- Ti4CrGa3 (space group I4/mmm): AM05 computed band-gap energy 0.00 eV